Simulation summary

Task: estimate the r2SCAN result for an In atom (bonded to 5 O; 3.35 Å from the defect) at an O vacancy holding one H (charge +1; as H on metal; the missing O was bonded to 2 In and 2 Zn; nearest metals In at 1.9 Å, In at 2.4 Å, Zn at 2.8 Å, Zn at 2.8 Å and Zn at 3.0 Å) in InGaZnO4 quenched into the amorphous state at 270 K ps⁻¹ (remark: not checked against measurements; a learned potential made the glass; without the cell's charged background, about 0.2 eV higher per unit of positive charge; with the core hole its sign may differ).
Answer: initial-state In 1s core-level binding energy shift relative to the In average in the defect-free film 0.14 eV and initial-state In 1s core-level binding energy shift relative to the same atom in the defect-free structure 0.01 eV